DFT results

Cr4Ge2CN (P-3m1, trigonal), AFM, alternating (11-20) planes / HSE / calculated bandgap: 0.00 eV
TiSnTaS6 (R3), +0.8% biaxial strain in the (0001) plane / r2SCAN+D3(BJ) / electronic density of states near the Fermi level (within about 0.2 eV): 0.201 states/eV per atom / total energy per atom referenced to zero strain: 1.326 meV atom⁻¹ / half-trace of the in-plane stress tensor (compression negative): 1.260 GPa
MgAl2O4 (Cmcm) / DD-r2SCANH / calculated bandgap: 8.91 eV
Hg2Cd5Te7 (R3m, rhombohedral), biaxially strained by +3% in the (0001) plane / r²SCAN / total energy per atom referenced to zero strain: 13.23 meV atom⁻¹ / half-trace of the in-plane stress tensor (compression negative): 2.014 GPa
CO2-III / rev-vdW-DF2 / hole effective mass (harmonic mean over directions): 2.898 mₑ
C10H12N2O8Se2 (P-1, triclinic), lattice fixed to that of C10H12N2O8S2 / HSE06+D3 / avg. NN distance rNN: 1.221 Å / average of the 3 shortest interatomic distances from the Se site: 1.612 Å
GaSCl (R3m) / N12 (remark: doubtful: it includes the strain energy of another functional's geometry) / formation energy from the elements: -0.88 eV per atom
quaternary Heusler AlCoFeTi / r²SCAN / Poisson's ratio from the Hill-averaged bulk and shear moduli: 0.210 / polycrystalline longitudinal elastic wave velocity vl: 7.841 km/s / transverse sound velocity vt of the polycrystalline aggregate: 4.749 km/s / θD from elastic constants: 683.4 K
PdO2F (C2221, orthorhombic), biaxially strained by -3% in the (010) plane / LDA / electronic density of states near the Fermi level (within about 0.2 eV): 0.474 states/eV per atom
CuMnSc2Si4 (Amm2, orthorhombic) / r²SCAN (remark: doubtful: it includes the strain energy of another functional's geometry) / formation energy from the elements: -0.45 eV per atom
AuVTi2 (P4/mmm, tetragonal) / PBEsol+SOC (remark: doubtful: it includes the strain energy of another functional's geometry) / formation energy from the elements: -0.28 eV per atom
PtMo3S7Te (Pm, monoclinic), uniaxial [100] strain of -2.4% / rev-vdW-DF2 (remark: doubtful: the average over energy may be far from the value at the Fermi level itself, and can even change the other way) / electronic density of states near the Fermi level (within about 0.4 eV): 0.162 states/eV per atom